Computed values

- intermetallic Ca₂Rh₃Zn (space group R3̄m): PBEsol density of states within about 0.2 eV of the Fermi level 0.897 states/eV per atom
- intermetallic FeCoAl₂ (space group P4/mmm): PBEsol density of states within about 0.2 eV of the Fermi level 0.744 states/eV per atom, mean Fermi velocity 2.991 10⁵ m/s, spin polarisation near the Fermi level -54.91 %, largest spin moment on one atom 0.477 μB, magnetocrystalline anisotropy (positive for an easy axis) 0.031 meV/atom, magnetocrystalline anisotropy per volume (positive for an easy axis) 0.442 MJ/m³
- Sc₃O (scandium oxide) (space group P6₃22), +1.5% biaxial strain in the (0001) plane, other dimensions held: HSE06 density of states within about 0.2 eV of the Fermi level 0.608 states/eV per atom
- intermetallic Co₃Ga (space group Cmcm), no spin: HISS density of states within about 0.2 eV of the Fermi level 0.385 states/eV per atom, energy relative to the ferromagnetic start 1553 meV per Co atom
- Heusler InAu₂Ce: optPBE-vdW (remark: doubtful: the run may have ended in a false, metastable or unconverged electronic or spin state) density of states within about 0.2 eV of the Fermi level 1.997 states/eV per atom, mean Fermi velocity 1.849 10⁵ m/s, largest spin moment on one atom 0.000 μB
- intermetallic Ru₂AgCu₃ (space group Amm2), +1.5% uniaxial strain along [001]: r2SCAN density of states within about 0.2 eV of the Fermi level 1.050 states/eV per atom, energy relative to the unstrained cell 1.265 meV/atom, uniaxial stress, positive in tension 1.918 GPa
- CoCu₂Pb₂O₂S₂ (space group I4/mmm): MS0 (remark: doubtful: the cells may be in different spin or electronic states, so their differences needn't come from the stated change) density of states within about 0.2 eV of the Fermi level 0.224 states/eV per atom, spin polarisation near the Fermi level -68.74 %, largest spin moment on one atom 2.082 μB
- intermetallic WMo₂Ni₂ (space group I4mm), -0.8% uniaxial strain along [001]: TASK density of states within about 0.2 eV of the Fermi level 0.304 states/eV per atom
- Sn3Zn2Te5 (space group R-3m), at 6 GPa: LDA density of states within about 0.2 eV of the Fermi level 0.188 states/eV per atom
- zirconium monosulfide (space group P4/nmm): LAK density of states within about 0.2 eV of the Fermi level 0.674 states/eV per atom, mean Fermi velocity 4.290 10⁵ m/s
- NbTaGe (niobium tantalum germanide) (space group I4/mmm): MS2 density of states within about 0.2 eV of the Fermi level 0.544 states/eV per atom
- VTa₂Si₂ (vanadium tantalum silicide) (space group P4/mbm): PBEsol density of states within about 0.2 eV of the Fermi level 0.719 states/eV per atom